DFT results

Zr2CCl2 (P-3m1) was studied in r2SCAN, from the optical spectrum, where its Drude plasma frequency equals 2.81 eV. Ti2Cu2Ga (P4/mbm) was studied in DFT-r2SCAN, where its net magnetization equals 0.0 μB per atom. Mn2FeNi (P4mm) was studied in DFT-r2SCAN, where its rms group velocity of electrons at the Fermi energy equals 3.46 10⁵ m/s. Ca2Ge3 (P4/mbm) was studied in DFT-r2SCAN, where its crystal density equals 4.32 g/cm³, its formation energy ΔEcp relative to the most competing phases equals 103 meV atom⁻¹, its energy of cohesion equals 3.70 eV/atom and its density of states at the Fermi energy equals 0.38 per eV per atom. S3O8 (P1) (gap: HSE06, wavelength: 589, thickness: 500) was studied in an independent-particle absorption spectrum (r2SCAN+rVV10, shifted to HSE06's gap), where its Abbe number (νd) equals 53.4. ThSnSe (P4/nmm) was studied in PBEsol with the coupling to phonons, where its γ equals 2.95 mJ/(mol K²). Sn2(SO4)F2 (C2/c) was studied in TASK, where its theoretical energy difference ΔEg between the smallest direct and fundamental band gaps in TASK equals 0.17 eV. Within DFT-r2SCAN, CaPdPtGe2 (I-4m2) is found to have a net magnetization of 0.0 μB per atom.